DFT results

Crystal; Space group; System; Method; VBM depth below vacuum [eV]
InAl3As4; P3m1; (11-20) surface, 6.1 Å film; PBEsol; 5.39